Computed values

vdW-DF-cx predicts that the manganese vanadium selenide MnV3Se8 (No. 164) (remark: doubtful: it includes the strain energy of another functional's geometry) has a mixing enthalpy with respect to P-3m1 MnSe2 and P-3m1 VSe2 of 18.30 meV per atom.